Simulation summary

HSE06@PBE gives a (110)-oriented surface of zinc-blende Si0.5Ge0.5 (space group F-43m) (hydrogen-terminated film, 21.8 Å thick) a calculated smallest direct gap of 1.472 eV.
HSE06@PBE gives a thin film exposing the (11-20) face of aluminum nitride (thickness ~11 Å, In replacing the outermost Al atoms) a calculated smallest direct gap of 2.341 eV.
PBEsol predicts that tetragonal ordered Hf0.4Ti0.6N (space group I4/mmm) has a density of states within about 0.4 eV of the Fermi level of 0.375 states/eV per atom.
LDA predicts that Pb2Ge2Se3Te3 (space group Cm) has a mean distance from Se to its nearest neighbour of 2.642 Å.
MACE-MPA-0+D3(BJ) (machine-learned potential) predicts that orthorhombic YSc2N3 (space group Immm) has a lowest optical phonon at the zone centre (negative if imaginary) of 188.9 cm⁻¹.
PBEsol gives the (010) surface of TiMo (space group Cmme) (9.1 Å film) (remark: doubtful: it includes the strain energy of another functional's geometry) a surface energy of 2.41 J/m2.
LDA+SOC predicts that a nanosheet of monoclinic TaSnS3Se (space group Pm) (1-layer) (remark: doubtful) has a work function of 5.62 eV.
PBEsol gives a (111) film of MgAg3 (about 9 Å thick, with Cd for the outermost Ag) a mean distance to the nearest neighbour of 2.860 Å, a height between the outermost atoms of 7.501 Å and a distance from a replaced site to the nearest atom of the rest of the film of 2.891 Å.
PBEsol gives Cl substituting for S in a sheet of MoSSe (under +1% of biaxial strain in its plane, 1 in 12) (remark: doubtful) a work function of 3.72 eV.
PBE gives neutral V_Pt (site 3 of 3) in monoclinic IrPtSi2 (space group Cm) (32-atom supercell, referenced to the pure elements) (remark: doubtful: it includes the strain energy of another functional's geometry) a defect formation energy of 2.04 eV.
PBEsol predicts that a (001)-oriented surface of cubic sodium thiophosphate (space group I-43m) (slab thickness = 6.9 Å) has an ionization energy of 5.96 eV.
PBEsol gives a thin film exposing the (10-10) face of zinc sulfide (thickness ~10 Å, O replacing the outermost S atoms) an electron affinity of 4.00 eV.
PBEsol gives the (0001) surface of InGaO3 (space group R-3) (4.8 Å film) an electron affinity of 4.18 eV.
Experiment gives undoped Si3N4 (amorphous) a band gap of 5.0 eV (stoichiometric). PBEsol predicts that In_Si in willemite-II silicon nitride (site fraction 1/12) has a calculated widest gap near the Fermi level of 3.699 eV and a calculated gap between filled and empty levels of 0.000 eV.
PBEsol predicts that a (001)-oriented surface of tetragonal Pd4Se (space group P-421c) (slab thickness = 11.3 Å) has a surface energy of 1.42 J/m2.
PBEsol gives a (11-20)-oriented surface of trigonal FePtNi (space group P3m1) (slab thickness = 6.6 Å) a work function of 4.75 eV.
PBEsol gives trigonal ordered Mg0.25Hg0.75O (space group P3m1) a calculated band gap of 0.00 eV.
PBEsol predicts that rhombohedral La2YH6F3 (space group R-3m) (remark: doubtful) has a mean electron mass of 1.71 m_e.
HSE06@PBE gives the (100) surface of Pb2SSe (space group P4/nmm) (4.3 Å film) an ionization energy of 5.23 eV.
r2SCAN gives neutral V_Si (next to 3 Mo, 5 Si and 2 W) in orthorhombic W2MoSi6 (space group Fmmm) (27-atom simulation cell) a density of states within about 0.4 eV of the Fermi level of 0.332 states/eV per atom.
r²SCAN+D3(BJ) predicts that neutral V_Cs in CsGaS2-mC16 (space group C2/c) (32-atom simulation cell) (remark: doubtful) has a net spin moment of the cell of 0.913 μB.
vdW-DF-cx predicts that Bi_Se (site 1 of 3) in monoclinic ordered CdS0.25Se0.75 (space group Cm) (site fraction 1/12) (remark: doubtful: the moment doesn't fit the electron count, so bands are partly filled on this k-mesh) has a net spin moment of the cell of 0.556 μB and a largest spin moment on one atom of 0.260 μB.
HSEsol gives a (11-20)-oriented surface of hexagonal NaBeAs (space group P63/mmc) (slab thickness = 5.7 Å) an ionization energy of 4.94 eV.
PBEsol gives neutral V_Si (next to 2 Ge and 2 Si) in orthorhombic ordered Ge0.375Si0.625 (space group Pmm2) (biaxially strained by +1.5% in the (001) plane, cell of 32 atoms) a mean outward shift of the defect site's first shell of neighbours of -0.124 Å and a largest shift of a host atom of 0.220 Å.